Computed values

compound  case  theory  remark  principal ¹⁷⁷Hf hyperfine value (smallest in size) [MHz]  principal ¹⁷⁷Hf hyperfine value (middle in size) [MHz]  principal ¹⁷⁷Hf hyperfine value (largest in size) [MHz]
baddeleyite-type HfO2  In-on-Hf substitution complexed with an Y-on-Hf substitution, charge -1, spin 1/2, about C1 symmetry, nucleus: Hf with 7 O at 2.06 to 2.16 Å, 2.1 Å from the atom with the most spin  hybrid DFT (HSE06)  this charge is never the stable one; the isotropic part lacks core polarization  -20.3  -21.3  -22.9